a free-standing (111) film of 3 cation layers cut from monoclinic (P21/c) ZrO2, with 4 × (O replaced by 2 F) on each face per 49 Å² cell by HSE06 on r²SCAN+rVV10 geometries (remark: this method missed its lab check; the k-mesh can miss a band edge) → ionization energy from the bulk VBM averaged over both surfaces 10.45 eV
SiN⁺ → N⁺ + Si (gas phase), parent molecule: silicon mononitride by ωB97M-V//ωB97X-D3(BJ) (remark: not checked against measurements) → 0 K dissociation energy 9.36 eV